Computed values

r²SCAN on r²SCAN+rVV10 geometries predicts that an N atom (in C2H6N; bonded to 2 C, and to Al of the surface) of reacted Sn(NMe2)4 (split into C4H12N2Sn (on Al and N), C2H6N (on Al and N) and C2H6N (on Al)) on clean AlN(10-10) (coverage 0.59 per nm²) (remark: other products may be lower) has a N Bader charge (ground state) of -1.45 e, a Bader charge of N with the core hole (hole charge included) of -1.30 e and a gain in QTAIM electron population of the adsorbate due to the core hole (exaggerates the charge transfer) of 0.17.

HSE06 predicts that an O atom (bonded to 2 Si at 1.64 to 1.66 Å with an angle of 142°; 3.2 Å from the defect's centre; at the Si/SiO2 interface at the channel's upper face) at interstitial H (charge -1; 2.8 Å into the amorphous SiO2 from the Si/SiO2 interface at the channel's upper face) in a stack of Si(001)/SiO2/ZrO2 stack (remark: one small model of the interface; atoms move off their sites) has an O IAO charge (ground state) of -0.89 e.

r²SCAN with a full core hole predicts that an O atom (neighbours Zn at 2.09 Å (which has 4 O), In at 2.11 Å (5 O), Zn at 2.27 Å (5 O), In at 2.28 Å (6 O)) in amorphous indium gallium zinc oxide with an atomic ratio of In:Ga:Zn = 2:1:1 (defect-free, quenched sample 5, 1 eV broadening, energy scale calibrated to ZnO's measured peak) (remark: such values missed their lab check; a learned potential made the glass) has an E_onset (O K-edge, σ = 0.25 Mb) of 530.88 eV, a centroid energy of the O K-edge absorption spectrum between 528 and 548 eV of 537.98 eV, a X-ray absorption peak energy E_p (O K edge, 1st of 2 peaks) of 534.3 eV and an O K-edge photoabsorption peak location (no. 2 of 2) of 537.5 eV.

ωB97M-V//ωB97X-D3(BJ) predicts that the gas-phase ligand exchange Ni(dmap)2 + AlH3 → NiH(dmap) + AlH2(dmap) (dmap: 1-dimethylamino-2-propoxide) (remark: not checked against measurements; the saddle lies below the separated products; spin-contaminated) has an enthalpy of the singlet transition state relative to the separated reactants at 298 K of -152.7 kJ/mol.

PBE0-D3(BJ)//ωB97X-D3(BJ) gives an intermediate of the gas-phase ligand exchange GaH(C2H5)2 + BH3 → GaH2(C2H5) + BH2CH2CH3 (singlet, with both the old and the new bonds) (remark: not checked against measurements) an enthalpy relative to the separated reactants at 298 K of -130.7 kJ/mol.

HSE06 on r²SCAN geometries gives an O atom (bonded to 1 In and 2 Zn; 2.60 Å from the defect) at an O vacancy holding one H (charge +1; as H on metal; the missing O was bonded to 3 In and 1 Zn; nearest metals In at 2.1 Å, In at 2.2 Å, Zn at 2.2 Å, In at 2.4 Å and Ga at 2.9 Å) in amorphous indium gallium zinc oxide with an atomic ratio of In:Ga:Zn = 3:1:1 (remark: such values missed their lab check; a learned potential made the glass) a ¹⁷O NMR quadrupolar coupling parameter C_Q of 5.42 MHz.

r²SCAN molecular dynamics gives the recoil ejection of Al from the surface of initially bare Al(111), then modified (added F: 29.0 per nm²) (kick along the outward normal to the Al atom, which has 6 Al-F and 3 Al-Al bonds to the surface and lies 0.98 Å below the highest atom, 0.83 nm² cell at 0 K, one trajectory after a recoil of 22.91 eV) a height gained by the aluminum atom after 35.24 fs of 3.58 Å, a height gained by the aluminum atom after 41.44 fs of 4.02 Å, a height gained by the aluminum atom after 49.55 fs of 4.56 Å, a height gained by the aluminum atom after 56.92 fs of 5.00 Å and a height gained by the aluminum atom after 66.52 fs of 5.54 Å.

HSE06 predicts that H in an interstitial position next to interstitial O in monoclinic hafnium oxide (net spin 1 μB at charge +2 and 0 μB at charge +1, in a metastable form at charge +1) (remark: the pair isn't bound at some charges; one charge is only metastable; from an extrapolated curve; such values missed their lab check) has a reorganization energy in charge state +2, from the optimized geometry of charge state +1 of 1.44 eV.

DD-PBE0 on r²SCAN geometries gives an extra Mo atom in amorphous Sc2O3 (Fermi level at mid-gap) (remark: not checked against measurements; a learned potential made the glass) an energetically favoured charge state of 4 e.

r²SCAN with a full core hole predicts that an O atom (neighbours Zn at 1.90 Å (which has 4 O), In at 2.08 Å (5 O), In at 2.15 Å (6 O), In at 2.28 Å (6 O)) in amorphous indium gallium zinc oxide with an atomic ratio of In:Ga:Zn = 2:1:3 (defect-free, quenched sample 3, 1 eV broadening, energy scale calibrated to ZnO's measured peak) (remark: such values missed their lab check; a learned potential made the glass) has a 5th peak energy in O K-XANES (of 5 peaks) of 546.1 eV.

r2SCAN predicts that cation-codoped polar orthorhombic HfO2 containing Al (6.25% of cation sites) and Nb (6.25% of cation sites) ((001) film at 0% biaxial strain, one quasi-random Hf28Al2Nb2O64 cell, uniform polarization reversal with oxygen crossing the cation planes, through Pbcm) (remark: not checked against measurements) has a polarization reversal barrier of 176.7 meV per formula unit, an energy offset of the reversed-polarization state from the starting state, without dopant migration of 2.0 meV per formula unit and a spontaneous polarization P_s (half the switched charge along c) of 76.9 μC/cm².

rev-vdW-DF2 gives SiH3CH3 on CH3-precovered (7.6 nm⁻²) Ni-terminated δ-Ni2Si(100), b<a<c (1.05 nm² cell) an adsorbate C–H bond length of 1.10 Å, an adsorbate C–Si bond length of 1.88 Å and a longest Si-H bond length in the adsorbate of 1.50 Å.

r²SCAN on r²SCAN+rVV10 geometries gives the adsorbed product of the step O-Ga(NMe2)2* + H → O-Ga(NMe2)(NMeCH2)* + H2 (earlier: Ga(NMe2)3 monomer binds at O-H and loses NMe2 as HNMe2) on (101) surface of α-cristobalite SiO2 with a single-silanol density of 4.9 nm⁻² (coverage 0.61 per nm²) (remark: the product may have lower forms) a vacuum level (VL) shift due to the adsorbate, referenced to the adsorbate-free surface of -0.55 eV.

harmonic transition-state theory on rev-vdW-DF2 predicts that the surface reaction Ru(dmbd)(CO)3* -> Ru(CH3C(CH)C(CH2)CH3)(CO)3* + H* over the (0001) facet of Ru precovered with 7.5 NH per nm² (1.59 nm² cell, dmbd: 2,3-dimethylbutadiene) (remark: this method missed its lab check on clean surfaces' barriers; a ligand is bound by another atom than usual; the layer has a lower arrangement that the search missed; may be too fast, as any rise to the separated fragments isn't counted) has a lg(k_fwd/s⁻¹) at 200 °C of 4.3, a lg(k_fwd/s⁻¹) at 300 °C of 6.0 and a lg(k_fwd/s⁻¹) at 400 °C of 7.2.

B3LYP-D4/C-PCM predicts that the first transition state in the aqueous oxidation of the Si-H bond of Si(SiH3)(OH)2-H (a cluster model of silicon) by H2O2 with HCl (3 further explicit waters, etchant at 1 mol/L, its parts already together, multistep oxidation; at this point: Si-O forms and 2 H transfers) has a silicon–hydrogen separation along the bond to the leaving group of 1.476 Å, an imag. freq. (abs. value) of 470 1/cm, an interatomic distance r(Si-O) for the developing bond of 1.911 Å and a bond angle between the attacking and departing groups of 85 °.

RPBE//rev-vdW-DF2 gives the loss of one Br atom from adsorbed MoBr4 to the Mo(110) surface, leaving MoBr3* and Br*, at a hydrogen precoverage of 10.7 atoms per nm² (1.12 nm² cell) (remark: any barrier to entering the layer is left out) an apparent activation energy relative to the gas-phase reactant of -2.16 eV.